DFT results

[r2SCAN] β-Si3N4, N vacancy (VN), on N bonded to 3 Si at 1.73 Å on average, magnetization 0 μB per cell at charge +1 and 1 μB per cell at charge 0 (remark: the carrier changes its orbital on the way; such barriers missed their lab check, and real ones can be far lower): Marcus capture barrier (electron capture at charge +1) = 0.72 eV, classical capture barrier from the configuration-coordinate curves (hole capture at charge 0) = 0.58 eV, Marcus capture barrier (hole capture at charge 0) = 0.33 eV
[DD-r²SCAN] monoclinic HfO2 (P21/c), Sn on Hf's site next to a vacancy of O, on the O site with 3 Hf neighbours at a mean 2.08 Å, net spin 0 μB at charge 0 and 1 μB at charge -1 (remark: such barriers missed their lab check, and real ones can be far lower): Marcus capture barrier (electron capture at charge 0) = 0.03 eV
[HISS] diamond cubic Si (Fd-3m), substitutional Au next to substitutional Te (AuSi–TeSi), total spin moment of 2 μB in the +1 charge state and 1 μB in the 0 charge state (remark: the spin is unsure; such barriers missed their lab check, and real ones can be far lower): Marcus capture barrier (electron capture at charge +1) = 0.53 eV, Marcus capture barrier (hole capture at charge 0) = 0.30 eV